At the r²SCAN+rVV10 level, the reaction Hf-O + H2 → Hf-H + H-O of one molecule with one Hf-O bond in a-HfAl2O5 (at one 2.09 Å bond picked for a low transition state, with the attacked Hf bonded to 6 O, and the leaving O to 2 Al and 1 Hf at angles of 99° and 111° to the bond, before the molecule comes) (remark: a learned potential made the glass) shows a q_Bader(attacked Hf) of 2.68 e and a Bader charge q(O) of the leaving atom of -1.54 e.

According to r2SCAN, an O atom (bonded to 4 In; 3.43 Å from the defect) at an O vacancy holding two H (charge 0; as two H on metals; the missing O was bonded to 2 In and 2 Zn; nearest metals Zn at 1.9 Å, In at 2.4 Å, Zn at 2.6 Å, In at 2.8 Å and Zn at 3.0 Å) in amorphous indium zinc oxide with an atomic In:Zn ratio of 1:2 (remark: such values missed their lab check; a learned potential made the glass) has an oxygen-17 quadrupolar coupling C_Q of 2.12 MHz and a quadrupole asymmetry parameter η of 0.54.

At the optB88-vdW//rev-vdW-DF2 level, the reaction Ru(hfac)2(CO)2* → Ru(CF3C(O)CC(CF3)O)(hfac)(CO)2* + H* on Ru(0001) precovered with 15.7 Zn per nm² (1.59 nm² cell, hfac: hexafluoroacetylacetonate) (remark: the same calculation in rev-vdW-DF2 missed its lab check on clean surfaces' barriers; the barrier may be too high, as the path starts above the reactants' lowest state) shows a reaction barrier measured from the adsorbed reactant of 2.41 eV and a saddle-point energy with respect to the gaseous reactant of 1.75 eV.

At the PBE0-D3(BJ)//ωB97X-D3(BJ) level, the reactant complex of the gas-phase oxidative addition Ru(acac)2(CO) + CH3OH → RuH(CH3O)(acac)2(CO) (singlet; acac: acetylacetonate) (remark: not checked against measurements) shows a ΔH_298 with respect to the isolated reactants of -72.1 kJ/mol.

According to LC-ωPBE-D3(BJ)/SMD//B3LYP-D4, the wet-etch step in which aqueous HCl breaks the In-O bond of In(OH)2(H2O)-OZn(OH)(H2O)2 (cluster model of an IGZO- or ITO-type oxide of In, Ga, Zn or Sn) (microsolvated by 3 additional H2O, c(preassociated etchant) = 1 mol/L, entering ligand first adds to the metal center) (remark: this method missed its lab check; the metal has fewer neighbors than in many solids, so may react far more easily than its film; the metal may hold too few waters; ωB97M-V's barriers on metals are below measured ones; forms with a further bridge, which can be much lower, were left out) has a maximum Gibbs energy rise from the reactants or any minimum to a later transition state at 25 °C of 38.4 kJ/mol and a log10 of the Eyring rate constant per bond (s⁻¹) at 25 °C and 1 M preassociated etchant of 6.1.

At the harmonic transition-state theory on rev-vdW-DF2 level, the step Ir(acac)(CO)2* → Ir(CO)2* + acac* on an Ir(111) slab carrying 5.0 preadsorbed C2H5 per nm² (1.61 nm² cell, acac: acetylacetonate) (remark: this method missed its lab check on clean surfaces' barriers; DFT didn't follow the whole path; may be too fast, as any rise to the separated fragments isn't counted) shows a base-10 logarithm of the forward reaction rate constant in s⁻¹ at 200 °C of -21.4, a base-10 logarithm of the forward reaction rate constant in s⁻¹ at 300 °C of -15.6, a base-10 logarithm of the forward reaction rate constant in s⁻¹ at 400 °C of -11.6 and a log10 of the reactive uptake coefficient at 300 °C, excluding site blocking by the layer of -23.3.

At the r2SCAN level, an In atom (bonded to 6 O; 3.70 Å from the defect) at an O vacancy (charge +2; the missing O was bonded to 2 In and 1 Ga; nearest metals Ga at 2.6 Å, In at 2.6 Å, In at 2.8 Å, In at 3.2 Å and In at 3.4 Å) in amorphous indium gallium oxide with an atomic In:Ga ratio of 2:1 (remark: such values missed their lab check, which had only other elements; a learned potential made the glass; includes a lasting rearrangement of the glass) shows a QCC C_Q for In-115 of 205 MHz and a quadrupole asymmetry parameter η of 0.63.

At the TASK on r²SCAN geometries level, AlSb (space group F-43m) doped with 2.7×10²⁰ cm⁻³ Ge occupying 1.56% of the Al sublattice (ordered neutral dopants, r2SCAN+rVV10 lattice parameters of the pristine host, spin-orbit coupling neglected) (remark: not checked against measurements) shows a fraction of the conduction band edge state on germanium of 2.1 % and a minority-spin CBM minus majority-spin CBM of 0.017 eV.

According to rev-vdW-DF2, gaseous Fe(C10H12O)(CO)3 (C10H12O has SMILES CC(=O)C=CC1=CCCC=C1) (from the crystal with space group P21/c, 4 formula units per primitive cell) has a permanent electric dipole moment (μ) of 4.81 D, a lowest ω_harm of 33 cm^-1 and a mean distance between bonded iron and carbon atoms of 1.963 angstrom.

At the r2SCAN level, the In–F complex (In_Ga–F_O) in beta-Ga2O3 (#12) (charge +1, on the Ga site with 6 O at 1.94 to 2.07 Å and the O site with 3 Ga at 1.84 to 1.94 Å, atom: In with 5 O at 2.05 to 2.17 Å and 1 F at 2.23 Å, part of the defect) shows an In Bader charge q (ground state) of 1.99 e.

According to binary-encounter-Bethe (BEB) theory on G0W0 levels//ωB97X-D3(BJ), gaseous SnCl3(NC4H8) (name: trichloro(pyrrolidino)tin) (remark: not checked against measurements) has a k_iz (Maxwellian, T_e = 2 eV) of 5e-16 m³/s, a k_iz (Maxwellian, T_e = 3 eV) of 4.7e-15 m³/s, a k_iz (Maxwellian, T_e = 5 eV) of 3.3e-14 m³/s and a k_iz (Maxwellian, T_e = 10 eV) of 1.8e-13 m³/s.

At the ωB97M(2) with measured sublimation enthalpies and rev-vdW-DF2's formation energy of the solid level, the process that consumes TiI4(g), 2 SiHCl3(g) and 4 H2(g) to deposit TiSi2(s) and evolve 6 HCl(g) and 4 HI(g) (remark: the same calculation in ωB97M-V missed its lab check) shows an enthalpy change of the reaction at 298 K of 6.87 eV.

According to PBE0-D3(BJ)/SMD//B3LYP-D4, the SiF2-Si + ClO⁻ reaction (aqueous Si-Si oxidation, Si(100) modeled as an edge of the H-terminated Si10 cage) (oxidation in a single elementary step, 1 molar etchant, 3 more waters included explicitly) (remark: this method missed its lab check) has a ΔG(separated reactants → reactant complex) at 25 °C of 43.9 kJ/mol and a relative free energy of the product complex (PC) at 25 °C, with the sum of the isolated reactants set to zero of -440.0 kJ/mol.

According to rev-vdW-DF2//r²SCAN+rVV10, Br-covered Mo(100) at a coverage of 2.5 Br atoms/nm², starting from the clean surface (lateral cell area of 0.79 nm²) (remark: r2SCAN+rVV10 missed its lab check on level shifts; r2SCAN+rVV10's magnetism here may be an artefact) has a work function of 4.31 eV and a ΔWF vs. unmodified surface of -0.05 eV.

According to PBEsol, P42/nmc tetragonal HfO2 containing 3.12% calcium and 3.12% tungsten on the metal sites (zero pressure, one Hf30CaWO64 SQS) (remark: the same calculation in r2SCAN+rVV10 missed its lab check) has a ΔE relative to the polar Pca2_1 phase of 51.7 meV per formula unit.

At the rev-vdW-DF2 level, Ti_W in freestanding 1L WSe2 (2H phase, biaxial strain ε = −2%) (remark: such values missed their lab check) shows a trap level E_t − E_v (+1/0) of -0.30 eV, a trap depth E_c − E_t (+1/0) of 1.84 eV, a vacuum-aligned ε(+1/0) of -5.53 eV, a trap level E_t − E_v (0/−1) of 0.55 eV, a trap depth E_c − E_t (0/−1) of 1.00 eV and a vacuum-aligned ε(0/-1) of -4.69 eV.

According to BEEF-vdW on rev-vdW-DF2 geometries, an ordered monolayer of the phosphonic acid C18H39O3P (R-PO(OH)2 → RPO3* + H2, R = octadecyl) on clean cobalt (0001) surface (remark: not checked against measurements; a small difference, which magnifies errors) has a reaction energy per additional molecule as coverage goes from 3.17 to 3.81 nm⁻² (negative if favourable) of -1.8 eV and a reaction energy per additional molecule as coverage goes from 3.81 to 4.76 nm⁻² (negative if favourable) of -3.1 eV.

At the transition-state theory on PBEsol level, Fe_1 on Ti(0001) (remark: the same calculation in r2SCAN+rVV10 missed its lab check on barriers; the program warned about an electronic state; functionals disagree on its spin) shows a Γ_hop per path in the easiest direction at 25 °C of 2.4e+07 s⁻¹, a Γ_hop per path in the easiest direction at 100 °C of 2.5e+08 s⁻¹, a Γ_hop per path in the easiest direction at 250 °C of 3.5e+09 s⁻¹ and a Γ_hop per path in the easiest direction at 400 °C of 1.5e+10 s⁻¹.

According to transition-state theory on RPBE, Nb_1 on Ni(111) (remark: the same calculation in r2SCAN+rVV10 missed its lab check on barriers) has a Γ_hop per path in the easiest direction at 25 °C of 4.3e+10 s⁻¹ and a Γ_hop per path in the easiest direction at 100 °C of 1e+11 s⁻¹.

At the HSE06 level, substitutional Cu on the La site in hexagonal La2O3 (overall spin moment 2 μB when the defect charge is +2, 1 μB when it is +1) (remark: it has rearranged away from the named sites; the same atoms are lower as another defect; the host also self-traps holes; such energies were too low in their lab check) shows a vertical valence-band-to-defect transition energy, initial charge +2 of 1.65 eV.

According to r²SCAN+rVV10, a surface O atom (bonded to 3 Al; 2.4 Å below the adsorbate-free surface's top heavy atom) beside reacted HCl (split into Cl (with no bond to the surface) and H (on O)) on hydroxylated α-Al2O3(0001) surface with 5.1 terminal and 5.1 bridging OH groups per nm² (surface coverage 0.73 nm⁻²) (remark: other products may be lower) has an O-Al bond length (min) of 1.71 angstrom and a distance from O to its farthest bonded Al neighbor of 1.87 angstrom.

According to r²SCAN+rVV10, the band of the bend of OH bonded to Si (mixed with the Si-O stretch of OH bonded to Si; motion of the slab's own bonds; one mode per cell) at the reacting site before the step O-H* + Hf(OEt)4 → O-Hf(OEt)3* + EtOH on α-cristobalite SiO2(101) with a single-silanol density of 4.9 nm⁻² (lateral cell size 1.6 nm²) (remark: such values missed their lab check in r2SCAN+rVV10) has a band position (harmonic approximation) of 983 cm^-1.

At the r2SCAN level, interstitial C next to interstitial C in C (Fd-3m) (charge -1, C1 symmetry, local vibrational mode: the 6th highest of 9 found about its light atoms) shows a modal kinetic energy fraction (one C at 1.43 Å from the defect C) of 0.14, a share of the mode's kinetic energy on the defect's C with the longer distance to its nearest C of 0.12, a modal kinetic energy fraction (one C at 1.42 Å from the defect C) of 0.04 and a fractional contribution to the mode kinetic energy from a C atom in the neighbourhood of the defect of 0.04.

According to HSE06, Nb on Hf's site next to interstitial H in monoclinic HfO2 (P21/c) (net spin 0 μB at charge +2 and 1 μB at charge +1, in a metastable form at charge +1) (remark: the pair isn't bound at some charges; the host also self-traps holes; such values missed their lab check) has a PL band width W(0 K) for hole capture by the +1 state of 0.56 eV.